We ran DFT (r2SCAN) on an O atom (bonded to 1 In, 1 Ga and 1 Zn; 3.80 Å from the defect) at an O vacancy holding one H (charge +1; as H on metal; the missing O was bonded to 2 In and 2 Zn; nearest metals Zn at 1.9 Å, In at 2.0 Å, In at 2.4 Å, Zn at 2.5 Å and Zn at 3.8 Å) in amorphous InGaZnO4 (remark: not checked against measurements; a learned potential made the glass; without the cell's charged background, about 0.2 eV higher per unit of positive charge; with the core hole its sign may differ) and found that its O 1s XPS binding energy shift (initial-state approximation) referenced to the mean of all O sites in the defect-free film is -0.23 eV and its O 1s BE shift (initial state only, same atom, defective minus pristine) is 0.01 eV.
We ran RPBE-D3//r2SCAN+rVV10 on SiF4(ads) on a-SiO2, Si-CH3 site density 4.1 /nm² (coverage 0.69 × 10¹⁴ cm⁻², molecular state) (remark: not checked against measurements; one small patch, and a learned potential made the glass) and found that its E_ads (negative for stable adsorption) is -0.32 eV.